DFT results

Crystal; System; Functional; Remark; ε(+2/+1) − E_VBM, 4H-SiC [eV]; ε(0/-2) − E_VBM, 4H-SiC [eV]
a C dangling bond (backed by three C, a C on a Si site of the top layer) with As in place of the C near the interface of SiO2 on the polar faces of 4H-SiC (model 4); 1.1 Å into the 4H-SiC from interface 1, the Si face, (0001), of 4H-SiC against SiO2; HISS; "one site in one model; one charge is only metastable; the same calculation in HSE06 missed its lab check"; -0.41; 4.46